Computed values

Q: What does GGA-PBE give for HfTi3O8 in C2/m (uniaxial [001] strain of +1.5%, laterally clamped)?
A: The mean distance to the nearest neighbour is 1.978 Å, the shortest distance from Ti to its first shell of neighbours is 1.955 Å and the longest distance from Ti to its first shell of neighbours is 2.066 Å.

Q: What does GGA-PBE give for zinc metagermanate in C2/c (uniaxial [001] strain of +3.6%, laterally clamped)?
A: The mean distance to the nearest neighbour is 1.836 Å, the shortest distance from O to its first shell of neighbours is 1.781 Å and the longest distance from O to its first shell of neighbours is 2.110 Å.